{"formula": "KAlS2", "sg": "R-3m", "xc": "SOGGA", "volume [Å³/atom]": 20.0}
{"formula": "Ag-Cu compound Ag2Cu", "sg": "I4/mcm, no. 140", "xc": "PET-OMAD-S (machine-learned potential)", "volume [Å³/atom]": 15.3}
{"formula": "Sr-Y-Pt-Ga compound SrYPtGa", "sg": "Amm2, no. 38", "xc": "r2SCAN+SOC", "volume [Å³/atom]": 26.1}
{"formula": "KAgC2", "sg": "P4/mmm", "xc": "PET-MAD-S 1.6+D3(BJ) (machine-learned potential)", "volume [Å³/atom]": 23.2}